Computed values

Calculations on BaMg2SeS2 (Immm) (-3% axial strain in the [001] direction) with r2SCAN (remark: without LO-TO splitting) yield a highest zone-center phonon of 326 cm-1.
Calculations on Na2SnF6 (P-31m) with DD-RSH-CAM yield a computed smallest direct gap of 12.82 eV.
Experiment gives unstrained HgS (α, P3121) a band gap of 2.03 eV (direct). With DD-r²SCANH, we obtain for alpha-HgS (+0.75% axial strain in the [0001] direction) a computed band gap of 2.35 eV.
Calculations on GaNbO4 (F-43m) with Hartree-Fock yield a computed smallest direct gap of 13.62 eV.
With PET-OMat-S (machine-learned potential), we obtain for MgZnS2 (P3m1) a volume of 21.7 Å³/atom.
Calculations on GaAlAsSb (P3m1) with PBEsol (remark: without LO-TO splitting) yield a highest zone-center phonon of 356 cm-1.
With PBEsol, we obtain for NbAu4 (I4/m) (remark: without LO-TO splitting) a highest zone-center phonon of 166 cm-1.
With PBEsol, we obtain for Ni2Ga2Al (P-3m1) (+0.5% biaxial strain in the (0001) plane) a density of states within about 0.2 eV of the Fermi level of 0.271 states/eV per atom, an energy relative to the unstrained cell of 0.677 meV/atom and a mean in-plane stress, positive in tension of 1.532 GPa.
With PBEsol, we obtain for Cs3SeO4F (P-43m) a volume of 24.1 Å³/atom.
Calculations on HfZr3Au2 (P4mm) with PET-OMAD-S (machine-learned potential) yield a volume of 20.3 Å³/atom.
Calculations on Mg2NBr (R-3m) with GLLB-SC yield an electron effective mass of 0.25 m_e.
Calculations on In2AlP2Sb (P-3m1) with PET-MAD-S 1.6 (machine-learned potential) yield a formation energy of -0.14 eV/atom.